DFT results

Rh3NiGa2 intermetallic (No. 164), (11-20)-oriented surface, 6.3 Å thick layer
functional: r2SCAN meta-GGA
spin polarization near the Fermi level: -29.20 %
largest local spin magnetic moment μ_spin: 1.122 μB